InGaZnO4 (amorphous, low density, 5.24 g/cm³), Ga atom (bonded to 4 O; 3.18 Å from the defect) at interstitial H (charge -1; as H on metal; nearest metals Ga at 1.6 Å, Zn at 3.1 Å, Zn at 3.2 Å, Ga at 3.2 Å and Zn at 3.3 Å) by r2SCAN (remark: such values missed their lab check; a learned potential made the glass; usually not the lowest form at this charge; the sign means little, as η is near 1) => ⁷¹Ga quadrupolar coupling constant C_Q 19.8 MHz, η (EFG) 0.97
w-Al0.83Sc0.17N:Gd with Gd at 2.08% of cation sites, stress-free, one quasi-random Al39Sc8GdN48 cell, lowest unconstrained path found for polarization reversal in 48 formula units by r2SCAN (remark: not checked against measurements) => transition-state energy for polarization switching, relative to the initial polar state 73.7 meV per formula unit
one Rh atom on free-standing monolayer 1H-TaS2 with one S vacancy in the upper face by r2SCAN+rVV10 on rev-vdW-DF2 geometries (remark: this method missed its lab check; noisy, as this method makes the sheet falsely magnetic) => maximum binding energy over all sites, relative to the free atom (positive = bound) 5.19 eV, transition-state energy relative to the isolated atom, for passage through the sheet -2.86 eV, most favourable site energy, adatom on the perfect sheet taken as zero -1.22 eV, ETS for penetration vs. adatom on the pristine sheet 1.11 eV
c-elemental silicon, Cl_Si defect, charge +2, spin 1/2, about C2v symmetry, nucleus: Si with 4 Si at 2.35 to 2.36 Å, 5.68 Å from the atom with the most spin, mean of 2 alike by PBEsol on HSE06 geometries (remark: another electronic state than HSE06's; the isotropic part lacks core polarization) => ²⁹Si isotropic hyperfine coupling constant -1.83 MHz, anisotropic part b of the silicon-29 hyperfine interaction (where A∥ = a + 2b) 0.33 MHz
the gas-phase dissociation MoOCl(OMe)⁻ → MoOCl⁻ + OCH3 by ωB97M-V//ωB97X-D3(BJ) (remark: not checked against measurements; a ground state's spin is unsure) => energy of dissociation at 0 K 4.12 eV
gaseous Hf(NH2)4, name: tetraamidohafnium by binary-encounter-Bethe (BEB) theory on Hartree-Fock orbitals with an ωB97M-V threshold (remark: not checked against measurements; Hartree-Fock's electronic state may differ from DFT's) => electron-impact total ionization cross section (TICS) at 70 eV 15.0 Å², electron-impact total ionization cross section (TICS) at 100 eV 14.7 Å², electron-impact total ionization cross section (TICS) at 200 eV 11.8 Å², electron-impact total ionization cross section (TICS) at 500 eV 7.02 Å², electron-impact total ionization cross section (TICS) at 1000 eV 4.27 Å²
the gas-phase dissociative electron attachment e⁻ + GeEtCl3 → GeEtCl2 + Cl⁻ by B2GP-PLYP-D3(BJ)//ωB97X-D3(BJ) (remark: not checked against measurements) => thermochemical onset at 0 K 0.49 eV
Hf0.5Zr0.5O2:Ge (Pca2₁, Ge on 6.25% of cation sites), (001) film at +1% biaxial strain, one quasi-random Hf15Zr15Ge2O64 cell, single domain, axis 1 the long one and 3 along the polarization as counted from fluorite by LDA (remark: not checked against measurements) => elastic constant C11 308 GPa, elastic constant C22 379 GPa, elastic constant C33 373 GPa, elastic constant C23 132 GPa, elastic constant C13 103 GPa, elastic constant C12 113 GPa